We ran r²SCAN on AlB2-type Ga2Ba and found that its modulus of elasticity in shear is 29 GPa and its elastic modulus (E) is 69 GPa.

We ran r²SCAN+rVV10 on chalcopyrite CdSiSb2 and found that its modulus of elasticity in shear is 26 GPa and its elastic modulus (E) is 67 GPa.

When tetragonal NiZnO2 (P4/mmm) is calculated with r²SCAN+U, the modulus of elasticity in shear is 93 GPa and the elastic modulus (E) is 241 GPa.

We ran r²SCAN+rVV10 on K2OsO2F4 (I4/mmm) and found that its modulus of elasticity in shear is 11 GPa and its elastic modulus (E) is 29 GPa.

We ran r²SCAN+rVV10 on Ge3Te2 (P-3m1) and found that its modulus of elasticity in shear is 23 GPa and its elastic modulus (E) is 59 GPa.

When triclinic Hf7InCsO16 (P1) is calculated with r²SCAN, the modulus of elasticity in shear is 44 GPa and the elastic modulus (E) is 119 GPa.

We ran r²SCAN on hexagonal W2TaNaSi6N12 (P63/mcm) and found that its modulus of elasticity in shear is 70 GPa and its elastic modulus (E) is 175 GPa.

We ran r²SCAN on tetragonal Be15ZnO16 (P-4m2) and found that its modulus of elasticity in shear is 147 GPa and its elastic modulus (E) is 361 GPa.

When orthorhombic Al3Si2 (Pmma) is calculated with GGA-PBEsol, the modulus of elasticity in shear is 39 GPa and the elastic modulus (E) is 101 GPa.

When LiTlS (P4/nmm) is calculated with r²SCAN, the modulus of elasticity in shear is 10 GPa and the elastic modulus (E) is 26 GPa.

When orthorhombic GePS (Pnma) is calculated with r²SCAN, the modulus of elasticity in shear is 19 GPa and the elastic modulus (E) is 47 GPa.

We ran r²SCAN on LiLaTi2Te6 (Cmc21) and found that its modulus of elasticity in shear is 16 GPa and its elastic modulus (E) is 42 GPa.

When α-MnSe (Fm-3m) is calculated with r²SCAN+U, the modulus of elasticity in shear is 41 GPa and the elastic modulus (E) is 103 GPa.

When Cr2GaB (P63/mmc) is calculated with r²SCAN, the modulus of elasticity in shear is 114 GPa and the elastic modulus (E) is 273 GPa.

When orthorhombic Al3LaSrO7 (Cmm2) is calculated with r²SCAN, the modulus of elasticity in shear is 59 GPa and the elastic modulus (E) is 151 GPa.

When rhombohedral Lu2NiB3C3Bi (R3) is calculated with r²SCAN, the modulus of elasticity in shear is 65 GPa and the elastic modulus (E) is 162 GPa.

When rhombohedral AlFe5VSi3 (R3m) is calculated with r²SCAN, the modulus of elasticity in shear is 172 GPa and the elastic modulus (E) is 424 GPa.

When orthorhombic CuLuO3 (Pbcm) is calculated with r²SCAN+U, the modulus of elasticity in shear is 69 GPa and the elastic modulus (E) is 179 GPa.

We ran r²SCAN+rVV10 on cubic NdSr3O4 (Pm-3m) and found that its modulus of elasticity in shear is 68 GPa and its elastic modulus (E) is 170 GPa.

When BaLaFeO4 (I4mm) is calculated with r²SCAN+U, the modulus of elasticity in shear is 61 GPa and the elastic modulus (E) is 156 GPa.

When rhombohedral CaTiO3 (calcium titanium oxide) (R3c) is calculated with r²SCAN, the modulus of elasticity in shear is 79 GPa and the elastic modulus (E) is 201 GPa. When CaTiO3 (perovskite, Pnma) is measured, the shear modulus is 104 GPa (isotropic aggregate).

We ran r²SCAN on Sc5S4Cl2 (P3m1) and found that its modulus of elasticity in shear is 22 GPa and its elastic modulus (E) is 55 GPa.

When orthorhombic Zn3Tl2S4 (Ibam) is calculated with r²SCAN+rVV10, the modulus of elasticity in shear is 16 GPa and the elastic modulus (E) is 43 GPa.

When hexagonal SrAl12O19 (strontium hexaluminate) (P63mc) is calculated with r²SCAN, the modulus of elasticity in shear is 126 GPa and the elastic modulus (E) is 314 GPa.